Task: estimate the r2SCAN+rVV10 result for orthorhombic Sc4As3S (Cmmm, no. 65).
Answer: magnetic moment 0.00 μ_B/atom

Q: What does r2SCAN+rVV10 give for orthorhombic polyethylene (polymethylene)?
A: The magnetic moment is 0.00 μ_B/atom.

Q: What does DFT (r2SCAN) give for Ca2Si (Fm-3m)?
A: The magnetic moment is 0.00 μ_B/atom.

Task: estimate the DFT (r2SCAN) result for β-bismuth(III) fluoride.
Answer: magnetic moment 0.00 μ_B/atom

Task: estimate the r2SCANh result for Ba8ZnSn7O16 (Cm).
Answer: magnetic moment 0.00 μ_B/atom

Q: What does HSEsol give for orthorhombic barium metatantalate (Pbam, no. 55)?
A: The magnetic moment is 0.00 μ_B/atom.

Task: estimate the DFT (r2SCAN) result for tetragonal W2Al (I4/mmm, no. 139).
Answer: magnetic moment 0.00 μ_B/atom

Task: estimate the r2SCAN+rVV10 result for SmGa2 (P6/mmm) (remark: 4f moments left out).
Answer: magnetic moment 0.00 μ_B/atom

Task: estimate the r2SCAN+rVV10 result for MnNb3Se6 (P6322).
Answer: magnetic moment 0.43 μ_B/atom

Task: estimate the r2SCAN+rVV10 result for orthorhombic ThOs2SiC (Cmcm, no. 63).
Answer: magnetic moment 0.00 μ_B/atom

Task: estimate the r2SCAN+rVV10 result for tetragonal As3O2S3 (I4/mmm, no. 139).
Answer: magnetic moment 0.00 μ_B/atom

Q: What does r2SCAN+rVV10 give for orthorhombic Hg2CdTe2S (Cmc21, no. 36)?
A: The magnetic moment is 0.00 μ_B/atom.

Task: estimate the HSEsol result for hexagonal InAlO3 (P63/mmc, no. 194).
Answer: magnetic moment 0.00 μ_B/atom

Task: estimate the DFT (r2SCAN) result for RaAg2GeS4 (I-42m).
Answer: magnetic moment 0.00 μ_B/atom

Task: estimate the r2SCAN+rVV10 result for triclinic FeGa11Se30 (P1, no. 1).
Answer: magnetic moment 0.00 μ_B/atom

Task: estimate the DFT (r2SCAN) result for tetragonal Lu2IrIn (P4/mmm, no. 123).
Answer: magnetic moment 0.00 μ_B/atom